TiCo4Ga in F-43m | DFT (LDA) | near-Fermi-level density of states (DOS, window half-width ≈ 0.2 eV): 1.150 states/eV per atom | highest spin moment of any atom: 0.000 μB
W2IrRh in Cmmm | rSCAN | near-Fermi-level density of states (DOS, window half-width ≈ 0.2 eV): 0.458 states/eV per atom